DFT results

CCSD(T)//ωB97X-D3(BJ) predicts that the gas-phase dissociative ionization e⁻ + MoCl3Br → MoCl2Br⁺ + Cl + 2 e⁻ (remark: not checked against measurements; some of this molecule's thresholds have a large triples correction) has a thermochemical threshold energy at 0 K of 12.22 eV.
r2SCAN+rVV10 predicts that the reaction Si-H + H2O → Si-OH + H2 of one molecule with one Si-H bond in silicon (amorphous, hydrogenated, 10 at.% H, cell formula H<sub>12</sub>Si<sub>108</sub>) (at one 1.5 Å bond picked for a low product, with the attacked Si bonded to 1 H and 3 Si, and the leaving H to 1 Si) (remark: barely checked against measurements; a learned potential made the glass; probably about 0.2 eV too low, to judge by coupled cluster on molecules) has an activation barrier (from the molecule's lowest state beside the bond) of 1.40 eV.